{"compound": "PrNiB2", "space_group": "Amm2, orthorhombic", "method": "MACE-MPA-0 (machine-learned potential)", "remark": "not the ground state; doubtful: it relaxed to a cell whose proportions differ from the given one's by over 8%", "isotropic shear modulus μ (Hill approximation) [GPa]": 60.00, "modulus of elasticity (Hill average) [GPa]": 154.4, "isotropic Poisson ratio (VRH)": 0.286, "isotropic aggregate VP [km s⁻¹]": 5.681, "polycrystalline shear wave velocity [km s⁻¹]": 3.109, "θD^el [K]": 420.4}
{"compound": "TiCu3", "space_group": "Pm-3m, cubic", "method": "DFT-PBEsol", "E_f [eV/atom]": 0.12}
{"compound": "MgZrRu4", "space_group": "F-43m, cubic", "system": "+3% equibiaxial strain in (001)", "method": "DFT (r2SCAN)", "crystallographic density Dx [g/cc]": 8.862, "mean NN distance [Å]": 2.669, "d_min(Mg–first shell) [Å]": 2.913, "maximum distance from Mg to its first-shell neighbors [Å]": 3.166, "perpendicular strain ε⊥ along the (001) normal [%]": -4.265}
{"compound": "wurtz-stannite Cu2HgSiS4", "method": "mBJ", "calculated Eg [eV]": 0.94}
{"compound": "SnMg3O4", "space_group": "P-4m2", "method": "optB88-vdW", "volume per atom [Å³ per atom]": 14.2}
{"compound": "AuAg", "space_group": "Pmmn", "method": "PET-OMAD-S (machine-learned potential)", "volume per atom [Å³ per atom]": 16.8}
{"compound": "K2GeBr4", "space_group": "C2/m", "method": "hybrid DFT (HSE06)", "calculated Eg [eV]": 3.16}
{"compound": "ZrNb2Pd3Zn6", "space_group": "Imm2, orthorhombic", "method": "TM", "remark": "doubtful: it includes the strain energy of another functional's geometry", "E_f [eV/atom]": -0.28}
{"compound": "ZrNi3", "space_group": "Fmmm, orthorhombic", "method": "DFT-PBEsol", "calculated Eg [eV]": 0.00}
{"compound": "BaAg2As4", "space_group": "Fddd, orthorhombic", "method": "DFT-PBEsol", "E_f [eV/atom]": -0.25}
{"compound": "PbCdSn2Se4", "space_group": "P2/m, monoclinic", "system": "+0.75% uniaxial deformation along [100]", "method": "DFT-PBEsol", "remark": "without LO-TO splitting", "highest Γ-point phonon frequency [1/cm]": 152}
{"compound": "Mg6Cu2AuBi3", "space_group": "Immm, orthorhombic", "method": "r²SCAN+SOC", "remark": "doubtful", "electronic DOS in a window of about ±0.4 eV centered on the Fermi energy [states/eV per atom]": 0.362}